Computed values

When Al2Cu4Y (I4/mmm) ((001) in-plane biaxial strain of -2.4%) is calculated with r²SCAN, the lattice parameter along the a axis is 6.201 Å, the length of lattice vector c is 5.164 Å, the ρ is 6.640 g/cm³, the average distance from each atom to its closest neighbor is 2.478 Å, the shortest Cu–neighbor distance in the first coordination shell is 2.368 Å and the maximum first-shell bond length around copper is 3.077 Å.
We ran PBEsol+SOC on Co4Rh (I4/m) and found that its density of states within about 0.2 eV of the Fermi energy is 1.325 states/eV per atom, its largest single-site spin moment (m_max) is 1.697 Bohr magnetons and its maximum absolute local orbital moment is 0.075 Bohr magnetons.
When FeMnNi3 (Cmcm) (at 10 GPa) is calculated with TM, the net magnetization is 1.7 μB/atom.
When MgPdPt4Sb (P4/mmm) (ε_biax = +1.5% in the (001) plane, all other strains zero) is calculated with SCAN, the calculated E_g is 0.0 eV.
We ran rev-vdW-DF2 on a sheet of GeSc2Se4 (remark: doubtful) and found that its electron affinity χ is 5.2 eV.
We ran HSE on SrCd2Au2Al2 (R-3m) and found that its bulk elastic modulus is 63 GPa.
When CCr2Sc2Si2 (C2/m) (uniaxial strain ∥ [001]: +2%) is calculated with SevenNet-l3i5 (machine-learned potential) (remark: doubtful: it relaxed to a cell whose proportions differ from the given one's by over 8%), the V/N is 14 Å3/atom.
We ran r²SCAN on In2Lu (P6/mmm) and found that its bulk elastic modulus is 68 GPa.
We ran HSE on Mg2CdZn2Se5 (I-4m2) (on the lattice of Mg2CdZn2S5) and found that its calculated E_g is 3.2 eV.
We ran GGA-PBEsol on Pt16BiSb (C2/m) and found that its lattice parameter along the a axis is 9.328 Å, its lattice constant b is 8.457 Å, its length of lattice vector c is 7.950 Å, its ρ is 20.20 g/cm³, its average distance from each atom to its closest neighbor is 2.776 Å and its β angle of the conventional unit cell is 115.1 °.
We ran GGA-PBEsol on palladium sulfide (P6_3/mmc) ((0001) in-plane biaxial strain of +2%) and found that its strain perpendicular to the (0001) plane is -1.997 %.
When Ga2MnO8Sb (Cmmm) (at 20 GPa) is calculated with r²SCAN, the V/N is 9 Å3/atom.
When CInN2Ti4 (P-6m2) is calculated with GGA-PBEsol, the formation energy from the elements is -1.3 eV/atom.
When C2H5N7O4 (P2_1/c) (at 1.5 GPa) is calculated with HSE06+D3(BJ), the calculated minimum direct band gap is 3.404 eV.
We ran r²SCAN on Zr2Ti3Si4 (P21/c) and found that its density of states within about 0.4 eV of the Fermi energy is 0.589 states/eV per atom.
When AlLiS4Si (I-4) is calculated with GGA-PBEsol, the V/N is 21 Å3/atom.